Calculated properties

r2SCAN+rVV10 run on C14H26N2O10 [#1] finished: distance to the next valence band = 0.03 eV
DFT (r2SCAN) run on Ag2Sr2SeSF2 [#99] finished: distance to the next valence band = 0.00 eV
r2SCAN+rVV10 run on PbCd2SiAs4 [#82] finished: distance to the next valence band = 0.00 eV
DFT (r2SCAN) run on Ca2YSbO6 [R3] finished: distance to the next valence band = 0.02 eV
DFT (r2SCAN) run on Zn2Ba2As2O [#194] finished: distance to the next valence band = 0.00 eV
DFT (r2SCAN) run on PdPr2BaO5 [#127] finished: distance to the next valence band = 0.00 eV
r2SCAN+rVV10 run on C6H17Cl2N3O5Pt [#2] finished: distance to the next valence band = 0.00 eV
r2SCAN+rVV10 run on BaGe2As2 [#105] finished: distance to the next valence band = 0.74 eV
DFT (r2SCAN) run on KNdS2O8 [#2] finished: distance to the next valence band = 0.03 eV
DFT (r2SCAN) run on TiPO4F [#15] finished: distance to the next valence band = 0.00 eV
DFT (r2SCAN) run on Sn3AsO4F3 [#146] finished: distance to the next valence band = 0.00 eV
DFT (r2SCAN) run on NbGaO4 [#109] finished: distance to the next valence band = 0.63 eV
r2SCAN+rVV10 run on C16H19IO3S [#2] finished: distance to the next valence band = 0.37 eV
DFT (r2SCAN) run on Mo2O11P2 [#11] finished: distance to the next valence band = 0.28 eV
DFT (r2SCAN) run on La(CO3)F [P-62m] finished: distance to the next valence band = 0.00 eV
DFT (r2SCAN) run on AlBiSr3O6 [#14] finished: distance to the next valence band = 0.00 eV